PBEsol at r²SCAN's lattice run on zinc blende ZnS [No. 216], vacancy–H complex (V_{S}–Hᵢ), charge +1, C2v symmetry, local vibrational mode: the 3rd highest of 3, a bend or wag of H across its bonds to Zn and Zn finished: harmonic wavenumber (64-site cell, one k-point) = 594 cm-1
DD-r²SCAN run on monoclinic zirconia, Tc-on-Zr substitution, overall spin moment 1 μB when the defect charge is -4, 0 μB when it is -5 (remark: one charge is never the lowest (negative U); such values missed their lab check) finished: vertical photoionization energy (electron release from charge -5) = 1.54 eV